formula, space group, case, theory, V/N [Å³/atom]
cubic BiScSr2O6, Fm-3m, -, DFT (LDA), 13.5
trigonal Ru2CaBaO6, P3m1, -, DFT-PBEsol, 13.8
tetragonal InBP2, P-4m2, -, MACE-MPA-0 (machine-learned potential), 18.0
KMnVF6, P312, -, hybrid DFT (HSE06), 16.4
hexagonal Ga6Zn2Y, P6/mmm, -, DFT-PBEsol, 18.0
hexagonal CuCo3LuC, P6/mmm, -, DFT-PBEsol, 11.5
HoSCl, Pmmn, -0.75% uniaxial strain along [001], rev-vdW-DF2, 26.0
SrCaSSe, R3m, -, hybrid DFT (HSE06), 26.9
Mg3WPd12, P4/mmm, -, EAM (force field), 16.0
cubic NiTa3, Pm-3n, -, MS-B86bl, 16.1
Ni6CuAgIn4, I4/mmm, -, DFT (r2SCAN), 14.2
rhombohedral Al2Au2C3, R3m, 3 GPa, DFT (LDA), 12.6